According to r2SCAN+rVV10, Pd2ZnPb2 (space group #64) has a mass per unit volume of 11.59 g/cm3, a cohesive energy of 3.63 eV/atom and a density of states at the Fermi energy of 0.477 per eV per atom.
According to r2SCAN+rVV10, CdAl2SiP4 (space group Pc) has a volume per atom of 20.7 Å³/atom.
At the r2SCAN+rVV10 level, IrNb3Mo2Te8 (space group #1) shows an enthalpy of formation of -0.39 eV/atom.
At the HSE level, delafossite YCuO2 (space group R-3m) shows an enthalpy of formation of -2.53 eV/atom.
At the r²SCAN level, LaLu3Cr6O24 (space group #2) shows a mass per unit volume of 4.77 g/cm3, an E_hull (compound itself excluded from the hull) of 17 meV per atom and a cohesive energy of 5.57 eV/atom.
At the phonons alone in r2SCAN, at 300 K level, Ta5MoTe4 (space group #65) shows an electron mean free path λ at 300 K (r2SCAN) of 5.1 nm.
At the r2SCAN+rVV10 level, BaCu2TiS4 (space group #40) shows an E_hull (compound itself excluded from the hull) of -26 meV per atom.
At the r2SCAN+rVV10 level, Ca10Sb2Te7 (space group I-4m2) shows a magnetic moment of 0.00 μ_B/atom.
According to r2SCAN+rVV10, SrLaYScO5Cl (space group #54) has an enthalpy of formation of -3.62 eV/atom.
According to r²SCAN, Zr3Zn17 (space group #204) has a volume per atom of 15.8 Å³/atom.
According to r2SCAN+rVV10, Cs2PtSe2 (space group #71) has a calculated electronic band gap of 1.24 eV.
At the r2SCAN+rVV10 level, Ag16Cd7TcSi8Te8Se24 (space group #8) shows a rigidity modulus of 13 GPa and a Young modulus of 36 GPa.
According to the study of a defect in DD-RSH-CAM (with r2SCAN's lattice and size correction), H at an interstitial site in BaCu2TeSe (space group #62) has a depth of the defect donor level below the conduction band edge (DD-RSH-CAM functional) of 1.12 eV, an acceptor charge transition level (CTL) of the defect above E_V in DD-RSH-CAM of 0.79 eV, a distance of the deepest charge transition level from the closer band edge, calculated with DD-RSH-CAM of 0.79 eV and an E_f(H_i⁺) at the VBM (DD-RSH-CAM, relative to H2 gas) of 1.49 eV.
At the r²SCAN level, ordered SnSe0.75S1.25 (space group #160) shows an incompressibility of 42 GPa.
At the r2SCAN+rVV10 level, OsPt2Sb2As2Te2 (space group #61) shows a magnetic moment of 0.00 μ_B/atom.
At the r²SCAN level, LaPaO4 (space group #166) shows a magnetic moment of 0.00 μ_B/atom.